{"formula": "a-SiO2 (4.1 OH/nm²)", "case": "reaction O-H* + Hf(OiPr)4 → O-Hf(OiPr)3* + iPrOH (Hf(OiPr)4 = tetraisopropoxohafnium) at a full inhibitor layer of (dimethylamino)trimethylsilane (bound by SiMe3(NMe2) + H* → SiC3H9* + C2H7N; 2.8 per nm²), 1.45 nm² cell, gas at 10 Pa", "xc": "transition-state theory on rev-vdW-DF2//r2SCAN+rVV10", "remark": "not checked against measurements; one patch of a glass that a learned potential made; the slab has a lower form; with estimated vibrations", "Arrhenius activation energy at 250 °C, relative to the adsorbed state [eV]": 1.46, "log10 of the rate constant from the adsorbed state in s⁻¹ at 250 °C": -4.5, "log10 of the reverse rate constant in s⁻¹ at 250 °C": 10.8, "decadic logarithm of the reaction probability per incident molecule at 250 °C": -18.1}
{"formula": "a-Si3N4 with 4.3 NH2/nm² and 4.3 NH/nm²", "case": "reaction NH2* + ethanedithiol → C2H5S2* + NH3 (ethanedithiol = 1,2-ethanedithiol), 1.16 nm² cell, gas at 10 Pa", "xc": "transition-state theory on ωB97M-V//r2SCAN+rVV10", "remark": "r2SCAN+rVV10 missed its lab check on sticking probabilities; a higher saddle may lie on the way; its edge-sharing tetrahedra may be unusually reactive; one patch of a glass that a learned potential made; the saddle covers only part of the step; the slab has a lower form", "Arrhenius activation energy at 250 °C, relative to the adsorbed state [eV]": 1.06, "log10 of the rate constant from the adsorbed state in s⁻¹ at 250 °C": 0.8, "log10 of the reverse rate constant in s⁻¹ at 250 °C": 12.0, "decadic logarithm of the reaction probability per incident molecule at 250 °C": -8.9}
{"formula": "amorphous Al2O3 with 7.2 OH per nm²", "case": "reaction [C4H7O2]* + Mo(CO)6 → [C4H7O2]Mo(CO)5* + CO at a full inhibitor layer of butanoic acid (bound by nPrCOOH + OH* → C4H7O2* + H2O; 4.5 per nm²), less one molecule per cell,, 1.11 nm² cell, gas at 10 Pa", "xc": "transition-state theory on r2SCAN+rVV10", "remark": "not checked against measurements; an unconfirmed saddle; one patch of a glass that a learned potential made; the reference layer relaxed to a lower form; the slab has a lower form; with estimated vibrations", "Arrhenius activation energy at 250 °C, relative to the adsorbed state [eV]": 1.62, "log10(A / s⁻¹) for the reaction from the adsorbed state at 250 °C": 11.4, "log10 of the rate constant from the adsorbed state in s⁻¹ at 250 °C": -4.2, "log10 of the reverse rate constant in s⁻¹ at 250 °C": 8.8, "decadic logarithm of the reaction probability per incident molecule at 250 °C": -13.1}
{"formula": "amorphous HfO2 with 6.7 OH per nm²", "case": "reaction Hf(NMe2)4 → HfC8H24N4(H)* (in which the surface's O-H bond parts, with what it took from the surface in brackets; Hf(NMe2)4 = tetrakis(dimethylamido)hafnium) at a full inhibitor layer of 1,2,4-triazole (bound by triazole + OH* → C2H2N3* + H2O; 4.2 per nm²), 1.19 nm² cell, gas at 10 Pa", "xc": "transition-state theory on HSE06-D3(BJ)//r2SCAN+rVV10", "remark": "not checked against measurements; one patch of a glass that a learned potential made; with estimated vibrations", "Arrhenius activation energy at 250 °C, relative to the adsorbed state [eV]": 0.63, "log10 of the rate constant from the adsorbed state in s⁻¹ at 250 °C": 7.0, "log10 of the reverse rate constant in s⁻¹ at 250 °C": 4.7, "log10(r_fwd / s⁻¹) per site at 250 °C, reverse reaction neglected": 1.3}